First-principles data

At the r2SCAN level, the (010) surface of SrAuP (Cmc21) (11.5 Å film) shows a VBM depth below vacuum of 3.92 eV.
According to r2SCAN+D3(BJ), a sheet of Bi5SbS4Te5 (Cm) (1 layer) has an E_form of -0.24 eV atom⁻¹.